First-principles data

When a regular arsenic-arsenic bond near the interface of Al2O3 with the arsenic-terminated (001) face of GaAs (1.5 Å into the GaAs from interface 2, the lower As-terminated (001) face of GaAs against Al2O3, at a site bonded to 1 Al + 1 As + 2 Ga) is calculated with HISS (remark: one site in one model; shallow levels aren't counted; a lower state of another sort isn't counted; a charge may be bound only by the small cell), the stable charge with the Fermi level at the VBM of GaAs is 0.00 e and the stable charge with the Fermi level at the CBM of GaAs is -1 e.
When interstitial H near the interface of pseudomorphic In0.5Ga0.5P on GaAs(001) (4.2 Å into the GaAs from interface 1, bonded to 1 As + 1 Ga at charge +1, bonded to 1 Ga at charge -1) is calculated with HISS (remark: one site in one model; shallow levels aren't counted), the stable charge with the Fermi level at the VBM of GaAs is 1 e and the stable charge with the Fermi level at the CBM of GaAs is -1 e.